First-principles data

According to r²SCAN, Ag (11-20) [R-3m] (5.7 Å film) has a density of states within about 0.2 eV of the Fermi level of 0.352 states/eV per atom. According to WC, C [Fd-3m] has a computed band gap of 4.07 eV. Experiment gives C (Fd-3m) a band gap of 5.45 eV (diamond, 298 K). At the PBE+D3(BJ) level, In6Te2Se3S [Cm] shows a volume of 27.2 Å³ per atom. According to PBE, LaNi2Pt3 [Cmmm] has a density of 13.48 g/cm³, a mean distance to the nearest neighbour of 2.669 Å, a lattice constant a of 5.138 Å, a lattice constant b of 9.463 Å, a lattice constant c of 4.262 Å and a mean distance from Ni to its 6 nearest neighbours of 2.574 Å. At the PBEsol level, CoSbS [P213] shows a lattice constant a of 5.754 Å, a density of 7.416 g/cm³, a mean distance to the nearest neighbour of 2.355 Å and a shortest distance between two atoms of 2.285 Å. Experiment gives it a = 5.844 Å (ullmannite type, high-pressure modification, 298 K) and a density of 7.08 g/cm³ (ullmannite type, 298 K, high-pressure modification, X-ray density). According to PBE, PtAs2 (10-11) [P-3m1] (10.5 Å film) has a surface energy of 0.48 J/m². At the LAK level, CuPt-ordered InAlP2 [R3m] (remark: doubtful: it includes the strain energy of another functional's geometry) shows a formation energy of -0.58 eV per atom. At the PBEsol level, a neutral Mn vacancy in MgMnO3 [R-3] (40-atom cell) shows a mean outward shift of the defect site's first shell of neighbours of 0.190 Å and a largest shift of a host atom of 0.229 Å. At the PBEsol level, normal spinel NiAl2O4 shows a largest spin moment on one atom of 1.498 μB. According to PET-MAD-S 1.6+D3(BJ) (machine-learned potential), 3R-MoSe2 has a volume of 20.6 Å³ per atom. At the PBEsol level, a neutral tellurium-on-bismuth antisite in a sheet of BiSbTe3 (20-atom cell, from the pure elements) shows a formation energy of 1.15 eV. According to PBE, WN (10-10) [P63mc] (10.0 Å film) (remark: doubtful: it includes the strain energy of another functional's geometry) has a surface energy of 0.98 J/m².